DFT results

r2SCAN+rVV10 shifted to the HSE06 gap predicts that C30H28N2O4S4 [P-1, no. 2] has a long-wavelength index of refraction of 2.09, an ε∞ of 4.35, an index of refraction at 589 nm of 2.40, a static electronic birefringence of 0.998, a double refraction for 589 nm light of 1.853 and a photon energy hν at the 1 per micron onset of direct absorption of 1.87 eV.
r2SCAN+rVV10 shifted to the HSE06 gap predicts that Nb3SeI4Cl3 [P3m1, no. 156] has a long-wavelength index of refraction of 2.75, an ε∞ of 7.54, an index of refraction at 589 nm of 2.91, a static electronic birefringence of 0.483, a double refraction for 589 nm light of 0.164 and a photon energy hν at the 1 per micron onset of direct absorption of 1.62 eV.
r2SCAN+rVV10 shifted to the HSE06 gap predicts that PuIn3Y2Te6 [C2/m, no. 12] has a long-wavelength index of refraction of 3.55, an ε∞ of 12.6, an index of refraction at 589 nm of 3.76, a static electronic birefringence of 0.102, a double refraction for 589 nm light of 0.275 and a photon energy hν at the 1 per micron onset of direct absorption of 0.72 eV.
r2SCAN shifted to the HSE06 gap+SOC predicts that BiBS3O12 [C2/c, no. 15] has a long-wavelength index of refraction of 1.70, an ε∞ of 2.91, an index of refraction at 589 nm of 1.73, a static electronic birefringence of 0.032, a double refraction for 589 nm light of 0.033 and an Abbe coefficient of 43.
r2SCAN shifted to the HSE06 gap predicts that Bi4Pd4Hf3 [I-42m, no. 121] has a long-wavelength index of refraction of 4.54, an ε∞ of 20.7, an index of refraction at 589 nm of 5.08, a static electronic birefringence of 0.092, a double refraction for 589 nm light of 0.149 and a photon energy hν at the 1 per micron onset of direct absorption of 0.99 eV.
r2SCAN shifted to the HSE06 gap predicts that LaCsP4O12 [P21, no. 4] has a long-wavelength index of refraction of 1.56, an ε∞ of 2.44, an index of refraction at 589 nm of 1.57, a static electronic birefringence of 0.009, a double refraction for 589 nm light of 0.010 and an Abbe coefficient of 73.
r2SCAN+rVV10 shifted to the HSE06 gap gives K2DyTmTe4 [P2/m] a long-wavelength index of refraction of 2.50, an ε∞ of 6.23, an index of refraction at 589 nm of 2.78, a static electronic birefringence of 0.170, a double refraction for 589 nm light of 0.304 and a photon energy hν at the 1 per micron onset of direct absorption of 2.93 eV.
r2SCAN+rVV10 shifted to the HSE06 gap predicts that C4H20I8N2O4Sb2 [P21/c, no. 14] has a long-wavelength index of refraction of 2.27, an ε∞ of 5.16, an index of refraction at 589 nm of 2.54, a static electronic birefringence of 0.040, a double refraction for 589 nm light of 0.052 and a photon energy hν at the 1 per micron onset of direct absorption of 2.64 eV.
r2SCAN+rVV10 shifted to the HSE06 gap predicts that struvite-type TlMgPO4·6H2O has a long-wavelength index of refraction of 1.60, an ε∞ of 2.56, an index of refraction at 589 nm of 1.62, a static electronic birefringence of 0.006, a double refraction for 589 nm light of 0.006 and an Abbe coefficient of 51.
r2SCAN shifted to the HSE06 gap predicts that InF3 [Pnma, no. 62] has a long-wavelength index of refraction of 1.45, an ε∞ of 2.10, an index of refraction at 589 nm of 1.46, a static electronic birefringence of 0.001, a double refraction for 589 nm light of 0.001 and an Abbe coefficient of 72. Experimentally, InF3 (R-3c) has a refractive index of 1.453 (at 589 nm).
r2SCAN shifted to the HSE06 gap predicts that Hf4CaSr3O12 [Pm, no. 6] has a long-wavelength index of refraction of 1.95, an ε∞ of 3.82, an index of refraction at 589 nm of 1.99, a static electronic birefringence of 0.012, a double refraction for 589 nm light of 0.013 and an Abbe coefficient of 45.
r2SCAN shifted to the HSE06 gap predicts that OsCsF6 [R-3m, no. 166] has a long-wavelength index of refraction of 1.56, an ε∞ of 2.42, an index of refraction at 589 nm of 1.57, a static electronic birefringence of 0.013, a double refraction for 589 nm light of 0.014 and an Abbe coefficient of 44.